DFT (LDA) run on CuSeO₄ [C2/c, no. 15], neutral interstitial helium, 36-atom simulation cell finished: net spin magnetization integrated over the cell = 6 μ_B, largest on-site spin moment = 0.584 μ_B
r2SCAN+rVV10 run on RbScCr₂O₈ [C2/m, no. 12], neutral chromium self-interstitial, 36-atom simulation cell finished: net spin magnetization integrated over the cell = 6 μ_B, largest on-site spin moment = 2.628 μ_B